DFT results

r2SCAN on HSE06 geometries predicts that a defect pair of a substitutional Cl impurity at the O site and the O self-interstitial in monoclinic zirconium dioxide (P21/c) (charge -2, spin 1/2, on the O site with 3 Zr at a mean 2.09 Å, about C1 symmetry, nucleus: Zr with 7 O at 2.05 to 2.28 Å, 5.63 Å from the atom with the most spin) (remark: hardly checked against measurements for such a metal; much of the isotropic part may be the PAW potential's error; the isotropic part is numerically unsure by about 3 MHz; the orbital term is left out, and may be large; the isotropic part lacks core polarization; in a test radical the isotropic part was over 25% off the all-electron value) has a ⁹¹Zr isotropic hyperfine coupling constant of -4.91 MHz.